First-principles data

With PBE+U, we obtain for tetragonal Al2Eu2GeS7 in P-42_1m, no. 113 a cell volume per atom of 25.0 A^3/atom.
Calculations on trigonal TaMoW2N4 in P3m1, no. 156 with GGA-PBEsol yield a cell volume per atom of 10.1 A^3/atom.